DFT results

Si(111):H, one H on each top Si atom, after substituting Br for 5.2 H per nm², removal of one surface atom as SiBr(g), simulation cell with a 1.15 nm² cross-section parallel to the surface | HSE06//r²SCAN+rVV10 (remark: not checked against measurements; an upper bound) | lowest-energy removal cost among the sites examined, any ligands taken off the surface: 6.09 eV